Calculated properties

crystal & space group & functional & alloy formation enthalpy from the C2/m parent compounds Pt$_{5}$PdS$_{12}$ and Pt$_{5}$PdTe$_{12}$ [meV/atom] \\
\hline
Pt5PdTe4S8 & P1 & r2SCAN+D3(BJ) & 41.62 \\